Simulation summary

| crystal | space group | case | method | remark | electron effective mass [electron masses] |
|---|---|---|---|---|---|
| tetragonal Mg₄CdS₄Te | #87 | - | PBEsol | - | 0.33 |
| rhombohedral Mg₃Ga₂O₆ | #160 | constrained to the Mg₃In₂O₆ lattice | PBEsol | - | 0.24 |
| orthorhombic Sr₄TaNbN₂O₆ | #38 | - | r2SCAN | doubtful | 0.34 |
| SiSe2 | P6322 | - | HSE06 | - | 0.23 |
| rhombohedral CoRh₃Bi₄S₄ | #146 | - | HSE06 | - | 2.03 |
| tetragonal Y₂Sc₃Ga₂N₇ | #107 | - | r2SCAN | - | 0.18 |
| In3AlGa2P3Sb3 | P31m | - | r2SCAN | - | 0.08 |
| Li2HgSiSSe3 | Cm | - | PBEsol | - | 0.18 |